According to HSE06@PBE, rhombohedral yttrium orthoaluminate (#148) (at 8 GPa) has a computed bandgap energy of 6.68 eV.
At the r²SCAN level, trigonal K3ClI2 (#164) (+2.4% biaxial strain in the (11-20) plane, other dimensions held) (remark: without LO-TO splitting) shows a top zone-centre optical mode of 145 1/cm.
According to PET-MAD-S 1.6 (machine-learned potential), monoclinic In2S2Se (#9) has a Hill shear modulus of 21.95 GPa, an isotropic Young's modulus in the Voigt–Reuss–Hill (VRH) scheme of 59.96 GPa, a polycrystalline Poisson's ratio ν (Hill average) of 0.366, a v_L (polycrystal) of 4.429 km/s, a transverse elastic wave velocity in the polycrystal of 2.037 km/s and a θ_D from elastic constants of 238.9 K.
At the PBEsol level, hexagonal Y2InGaO6 (#187) (at 16 GPa) shows a ΔV/V of -7.877 %.